Y₂PtGe (yttrium platinum germanide) (Amm2, #38) was studied in r²SCAN, where its shear modulus equals 45 GPa and its elastic modulus (E) equals 116 GPa.
LiSiB6 (Imma) was studied in HSE, where its calculated lowest direct bandgap equals 2.75 eV.